At the LDA level, WReS2Se2 [R3m] (remark: doubtful: it includes the strain energy of another functional's geometry) shows an E_f of -0.56 eV per atom.